amorphous InGaZnO4 of low density (5.53 g/cm³), 24 Ga atoms, defect-free, quenched sample 3; r²SCAN with semicore states (remark: such values missed their lab check; a learned potential made the glass); mean size of the quadrupole coupling C_Q of ⁷¹Ga (over all): 17.5 MHz; mean size of the quadrupole coupling C_Q of ⁷¹Ga (over the 19 bonded to 4 O): 17.9 MHz; mean size of the quadrupole coupling C_Q of ⁷¹Ga (over the 5 bonded to 5 O): 15.7 MHz
amorphous In-Ga-Zn-O (In:Ga:Zn = 1:3:2), 36 Ga atoms, melt-quench model no. 5, without defects; HSE06 on r²SCAN geometries (remark: such values missed their lab check; a learned potential made the glass); mean size of the quadrupole coupling C_Q of ⁷¹Ga (over all): 15.4 MHz; mean size of the quadrupole coupling C_Q of ⁷¹Ga (over the 28 bonded to 4 O): 16.1 MHz; mean size of the quadrupole coupling C_Q of ⁷¹Ga (over the 7 bonded to 5 O): 13.6 MHz
amorphous indium-gallium oxide (2:1 In:Ga), 24 Ga atoms, melt-quench model no. 1, without defects; LAK on r²SCAN geometries (remark: such values missed their lab check; a learned potential made the glass); mean size of the quadrupole coupling C_Q of ⁷¹Ga (over all): 18.2 MHz; mean size of the quadrupole coupling C_Q of ⁷¹Ga (over the 15 bonded to 4 O): 18.1 MHz; mean size of the quadrupole coupling C_Q of ⁷¹Ga (over the 9 bonded to 5 O): 18.3 MHz
amorphous In-Ga-Zn-O (In:Ga:Zn = 2:1:2), 14 Ga atoms, melt-quench model no. 3, without defects; HSE06 on r²SCAN geometries (remark: such values missed their lab check; a learned potential made the glass); mean size of the quadrupole coupling C_Q of ⁷¹Ga (over all): 16.5 MHz; mean size of the quadrupole coupling C_Q of ⁷¹Ga (over the 10 bonded to 4 O): 18.4 MHz; mean size of the quadrupole coupling C_Q of ⁷¹Ga (over the 4 bonded to 5 O): 12.0 MHz
amorphous In-Ga-Zn-O (In:Ga:Zn = 4:2:3), 16 Ga atoms, melt-quench model no. 3, without defects; r²SCAN with semicore states (remark: such values missed their lab check; a learned potential made the glass); mean size of the quadrupole coupling C_Q of ⁷¹Ga (over all): 16.8 MHz; mean size of the quadrupole coupling C_Q of ⁷¹Ga (over the 12 bonded to 4 O): 16.4 MHz; mean size of the quadrupole coupling C_Q of ⁷¹Ga (over the 4 bonded to 5 O): 17.9 MHz
amorphous Ga-Zn oxide (Ga:Zn = 2:1), 48 Ga atoms, defect-free, quenched sample 1; HSE06 on r²SCAN geometries (remark: such values missed their lab check; a learned potential made the glass); mean size of the quadrupole coupling C_Q of ⁷¹Ga (over all): 15.6 MHz; mean size of the quadrupole coupling C_Q of ⁷¹Ga (over the 37 bonded to 4 O): 15.9 MHz; mean size of the quadrupole coupling C_Q of ⁷¹Ga (over the 11 bonded to 5 O): 14.6 MHz
amorphous In-Ga-Zn-O (In:Ga:Zn = 2:1:3), 12 Ga atoms, melt-quench model no. 1, without defects; DFT-r2SCAN (remark: such values missed their lab check; a learned potential made the glass); mean size of the quadrupole coupling C_Q of ⁷¹Ga (over all): 15.0 MHz; mean size of the quadrupole coupling C_Q of ⁷¹Ga (over the 6 bonded to 4 O): 13.2 MHz; mean size of the quadrupole coupling C_Q of ⁷¹Ga (over the 6 bonded to 5 O): 16.8 MHz
amorphous-phase Ga2O3, 72 Ga atoms, melt-quench model no. 2, without defects; LAK on r²SCAN geometries (remark: such values missed their lab check; a learned potential made the glass); mean size of the quadrupole coupling C_Q of ⁷¹Ga (over all): 16.2 MHz; mean size of the quadrupole coupling C_Q of ⁷¹Ga (over the 32 bonded to 4 O): 18.1 MHz; mean size of the quadrupole coupling C_Q of ⁷¹Ga (over the 35 bonded to 5 O): 14.7 MHz; mean size of the quadrupole coupling C_Q of ⁷¹Ga (over the 5 bonded to 6 O): 14.1 MHz
amorphous In-Ga-Zn oxide (In:Ga:Zn = 2:1:1), 18 Ga atoms, defect-free, quenched sample 2; r²SCAN with semicore states (remark: such values missed their lab check; a learned potential made the glass); mean size of the quadrupole coupling C_Q of ⁷¹Ga (over all): 17.1 MHz; mean size of the quadrupole coupling C_Q of ⁷¹Ga (over the 12 bonded to 4 O): 18.6 MHz; mean size of the quadrupole coupling C_Q of ⁷¹Ga (over the 6 bonded to 5 O): 14.1 MHz